Computed values

formula; space group; case; method; remark; result; observed
rock-salt CaO; Fm-3m; -; PBE+D3; -; electron effective mass m* 0.56 m_0; CaO (phase not stated): electron mass 0.68 m_e (700 to 800 K, polaron, Hall mobility)
Ba2ZrTiO6; Fm-3m; started as R3m; PBEsol; -; atomic volume 13.6 Å^3/atom; -
HfTi3O8; C2/m; -1.5% uniaxial strain along [001]; HSE06; -; calculated band-gap energy 3.42 eV; -
WSn2S3Se3; P3m1; -; LDA; -; electronic density of states near the Fermi level (within about 0.2 eV) 0.213 states/eV per atom; -
Na6CSe; Pmmm; -; PBE+D3; -; electronic density of states near the Fermi level (within about 0.2 eV) 0.297 states/eV per atom; -
Al3PAs2; P3m1; on the lattice of Ga3PAs2; PBEsol; -; bulk elastic modulus 81 GPa; -
Cd3Sn2MgO6; P4mm; -; optB88-vdW; doubtful: the average over energy may be far from the value at the Fermi level itself, and can even change the other way; electronic density of states near the Fermi level (within about 0.4 eV) 0.073 states/eV per atom; -
RbMgNiF6; Imma; -; PBE+U; -; largest local magnetic moment (spin contribution) 2.330 μ_B; -
Hg2STe; R3m; +1.5% uniaxial strain along [11-20]; SevenNet-0 (machine-learned potential); -; atomic volume 32.1 Å^3/atom; -
Hf6C5; C2/m; +2.4% biaxial strain in the (001) plane, other dimensions held; AM05; -; electronic density of states near the Fermi level (within about 0.4 eV) 0.243 states/eV per atom; -
HfZr2TiO8; C222; -; MACE-MPA-0+D3(BJ) (machine-learned potential); -; E_f -3.49 eV atom⁻¹; -
SOD-MgO; -; -2% biaxial strain in the (001) plane; PBE; -; "mass per unit volume 2.321 g/cm³; nearest-neighbor distance averaged over all atoms 1.966 Å; shortest O–X distance (X in the first shell) 1.961 Å; maximum distance from O to its first-shell neighbors 1.977 Å; lattice strain perpendicular to the (001) planes 1.132 %"; unstrained MgO (Fm-3m): density 3.579 g/cm³ (single crystal, 298 K)
TaVN2; P-3m1; -; MACE-MPA-0 (machine-learned potential); -; E_f -0.92 eV atom⁻¹; -
Sb2Se2Te; R-3m; -; PBE+D3(BJ); -; E_f -0.20 eV atom⁻¹; -
Fe4CoPd5; P4/mmm; -; EAM (force field); -; "C44 87.51 GPa; ν_VRH 0.356; polycrystalline longitudinal elastic wave velocity v_l 5.003 km s⁻¹; transverse sound velocity v_t of the polycrystalline aggregate 2.366 km s⁻¹; Θ_D (elastic) 334.4 K"; -
MoReTe4; R3m; -; rev-vdW-DF2; doubtful; E_f -0.01 eV atom⁻¹; -